Cr2SbCl [R-3m] / DFT-PBEsol / mean atomic volume: 20.1 Å³/atom
Ba₂RuPbO₆ [P4/mmm, tetragonal] / SCAN / total magnetic moment per atom: 0.27 μB/atom